harmonic transition-state theory on optB88-vdW//rev-vdW-DF2 gives COOH_ads → CO2_ads + H_ads on silicon-terminated TaSi2(10-12) (remark: the same calculation in rev-vdW-DF2 missed its lab check on barriers; the surface itself rearranges) a log₁₀(k_−1/s⁻¹), reverse step, per site with θ = 1 for each reacting adsorbate, T = 300 °C of 5.8.
LAK + Boltzmann transport with a constant mean free path gives intermetallic LiBi (space group P4/mmm) (r2SCAN-relaxed structure) (remark: not checked against measurements) an orbital MR (B ⊥ I, Bλ = 100 T nm, three-axis average) of 1.2 %, an orbital MR (B ⊥ I, Bλ = 1000 T nm, three-axis average) of 27 %, an ordinary (orbital) longitudinal magnetoresistance averaged over three axes at a field–mean-free-path product of 100 T nm of 0.25 % and an ordinary (orbital) longitudinal magnetoresistance averaged over three axes at a field–mean-free-path product of 1000 T nm of 5.6 %.
RPBE//PBE0-D3(BJ) gives the gas-phase reaction MoF3 → MoF2 + F a 298 K enthalpy of reaction of 528.5 kJ/mol.
PBE0-D3(BJ)//ωB97X-D3(BJ) gives the gas-phase dissociation WCp(CO)2(NO) → W(CO)2(NO) + Cp (remark: not checked against measurements) a bond dissociation energy at 0 K of 5.62 eV.
r2SCAN-D4//ωB97X-D3(BJ) gives the gas-phase electron-impact dissociative ionization InFCl2 + e⁻ → Cl⁺ + InFCl + 2e⁻ (remark: not checked against measurements) a thermochemical reaction threshold ΔE(0 K) of 16.60 eV.
r2SCAN+rVV10//rev-vdW-DF2 gives the conversion of adsorbed RuCl4 and adsorbed hydrogen into adsorbed RuCl3 and adsorbed HCl on Ru(0001) (remark: the same calculation in rev-vdW-DF2 missed its lab check; probably too high; only an estimate, as no saddle converged; the top lies below the separated reactants or products) an energy barrier measured from the isolated adsorbed reactants of 1.93 eV.
HSE06 on r2SCAN geometries predicts that an O atom (bonded to 2 Ga and 1 Zn at 1.83 to 2.05 Å) (the higher in coupling of 2 such) in a-GaZnO (Ga:Zn = 1:1) (pristine, quenched model 1) (remark: such values missed their lab check; a learned potential made the glass) has a ¹⁷O quadrupolar coupling constant C_Q of 6.26 MHz.
DFT-HSE06 predicts that an O vacancy near the interface of HfO2/SiO2 on Si(001) (2.2 Å into the amorphous SiO2 from interface 1, the upper (001) face of Si against SiO2, at a site bonded to 2 Si) (remark: one site in one model) has a net spin magnetic moment in charge state 0 of 0.00 μ_B and a d_min(Si–Si) across the vacancy, q = 0 of 2.51 Å.
RPBE//r2SCAN+rVV10 gives the etch step HCl(g) → Cl (on 3 Mo) + H (on 1 O) (HCl splitting its H-Cl bond, starting over Mo and O) on Mo(110), with half a layer of O in threefold hollows (2×1) (1.12 nm² cell) (remark: not checked against measurements) an adsorption energy E_ads prior to reaction, with negative values for exothermic adsorption of 0.14 eV and an energy of reaction, separated reactants to product of -0.59 eV.
harmonic transition-state theory on rev-vdW-DF2 predicts that the reaction CHNH2* → NH2* + CH* on Si-terminated TiSi(210) (axes b < c < a) (remark: this method missed its lab check on barriers) has a log₁₀ of the forward rate constant k_f (s⁻¹) at 200 °C of 2.6, a log₁₀ of the forward rate constant k_f (s⁻¹) at 300 °C of 4.6, a log₁₀ of the forward rate constant k_f (s⁻¹) at 400 °C of 6.0 and a log₁₀(k_−1/s⁻¹), reverse step, per site with θ = 1 for each reacting adsorbate, T = 300 °C of 2.6.
HSE06 on r2SCAN geometries predicts that an interstitial Li atom in hydrogenated amorphous silicon containing 10 at.% hydrogen (defect charge +1, ensemble average over cells) (remark: not checked against measurements; a learned potential made the glass; a saddle is unconfirmed) has a migration barrier over 10 Å from the lowest-energy site of 0.77 eV.
DFT-r2SCAN gives Cl bound to the N vacancy in titanium mononitride (space group Fm-3m) (6 Ti and 12 N around the chlorine atom) a minimum Cl-Ti distance of 2.37 Å, a minimum Cl-N distance of 3.00 Å and a d(Cl–V_N) with the vacancy at the nearest ideal N site of 0.00 Å.